amorphous In-Zn oxide (In:Zn = 2:1), In atom (bonded to 4 O and 1 H; to 4 O without the defect; 2.24 Å from the defect) at interstitial H (charge -1; as H on metal; nearest metals Zn at 1.7 Å, In at 2.1 Å, In at 2.2 Å, In at 3.0 Å and In at 3.0 Å) by r²SCAN (remark: such values missed their lab check, which had only other elements; a learned potential made the glass; usually not the lowest form at this charge) -> ¹¹⁵In NQCC (C_Q) 162 MHz, asymmetry η_Q of the quadrupole coupling tensor 0.82
bare monoclinic HfO2(001), surface Hf atom (bonded to 6 O, and to O of the adsorbate; 1.2 Å below the adsorbate-free surface's top heavy atom) beside intact adsorbed CoCp(CO)2, coverage 0.95 per nm² by HSE06 ΔSCF on r2SCAN+rVV10 geometries (remark: its lab check passed, but had no case like this; the surface is metastable, as it has a lower form; a bond of the surface opens; less sure, as electrons probably drifted into a level that the hole pulls down; less sure for a transition metal in a compound) -> ΔE_B(Hf 4f7/2) relative to the substrate line -0.10 eV